formula	space group	system	theory	result
Pt₃Au	Pm3̄m	-	MACE-MPA-0 (machine-learned potential)	lowest q = 0 optical phonon frequency ν_opt (minus sign if imaginary) 97.23 cm⁻¹
CdSb2	P-3m1	-	DFT (LDA)	lowest q = 0 optical phonon frequency ν_opt (minus sign if imaginary) 84.08 cm⁻¹
La3CuTiS7	P63	-	SevenNet-0 (machine-learned potential)	lowest q = 0 optical phonon frequency ν_opt (minus sign if imaginary) 45.35 cm⁻¹
C₂Cl₄N₃P	Cmcm	at a pressure of 2 GPa	PET-MAD-S 1.6+D3(BJ) (machine-learned potential)	lowest q = 0 optical phonon frequency ν_opt (minus sign if imaginary) 39.73 cm⁻¹
C6H2Cl2O4	P21/c	-	PET-OMat-S+D3(BJ) (machine-learned potential)	lowest q = 0 optical phonon frequency ν_opt (minus sign if imaginary) 60.88 cm⁻¹
Lu₂CN₂O₂	P6₃/mmc	-	DFT-PBEsol	lowest q = 0 optical phonon frequency ν_opt (minus sign if imaginary) 16.26 cm⁻¹; orientationally averaged electronic relative permittivity ε_r,∞ 4.248; static refractive index n(0) averaged over directions 2.061; birefringence Δn (n_e − n_o) 0.336
CoAu5Al2Bi2	P3m1	-	MACE-MPA-0 (machine-learned potential)	lowest q = 0 optical phonon frequency ν_opt (minus sign if imaginary) 17.47 cm⁻¹
BeCu₃Te₄	P4̄3m	-	hybrid DFT (HSE06)	lowest q = 0 optical phonon frequency ν_opt (minus sign if imaginary) 63.29 cm⁻¹
CsNa₂AgO₂	I4/mmm	-	DFT (LDA)	lowest q = 0 optical phonon frequency ν_opt (minus sign if imaginary) 65.12 cm⁻¹
Ag₃Ru₄	R3̄m	-	PET-OMAD-S (machine-learned potential)	lowest q = 0 optical phonon frequency ν_opt (minus sign if imaginary) 34.15 cm⁻¹
ZrAgSn	P6̄2m	-	PET-MAD-S 1.6 (machine-learned potential)	lowest q = 0 optical phonon frequency ν_opt (minus sign if imaginary) -31.21 cm⁻¹
PbSnMgSe3	Imm2	-	SevenNet-0 (machine-learned potential)	lowest q = 0 optical phonon frequency ν_opt (minus sign if imaginary) 24.08 cm⁻¹